BaCuO3Sr in Imm2, #44, -2% biaxial strain parallel to (001) | PBE | strain energy 6.551 meV per atom | mean in-plane stress (negative in compression) -3.238 GPa